DFT results

* α-cristobalite SiO2(101) with 4.9 single silanols per nm², O atom (in C5MoO5; bonded to C) of the adsorbed product of the step Mo(CO)6 → Mo(CO)5* + CO, coverage 0.61 per nm²: r²SCAN ΔSCF on r²SCAN+rVV10 geometries (remark: not checked against measurements; the product may have lower forms) core-level O 1s binding-energy shift (relative to O bonded to C in gaseous hexacarbonylmolybdenum) -1.77 eV, initial-state part of the O 1s shift (relative to O bonded to C in gaseous hexacarbonylmolybdenum) -1.22 eV, final-state (screening) part of the O 1s shift (relative to O bonded to C in gaseous hexacarbonylmolybdenum) -0.55 eV
* reduced-density amorphous InGaZnO4 (ρ = 5.24 g cm⁻³), O atom (bonded to 1 In and 2 Ga; 3.42 Å from the defect) at an O vacancy holding two H (charge 0; as two H on metals; the missing O was bonded to 2 Ga and 1 Zn; nearest metals Zn at 1.7 Å, Ga at 2.0 Å, Ga at 2.7 Å, Zn at 2.8 Å and Zn at 3.5 Å): r2SCAN meta-GGA (remark: not checked against measurements; a learned potential made the glass; includes a lasting rearrangement of the glass; with the core hole its sign may differ) initial-state oxygen 1s core-electron binding energy minus its mean value in the film without defects 0.59 eV, initial-state O 1s core-level binding energy shift relative to the same atom in the defect-free structure 0.11 eV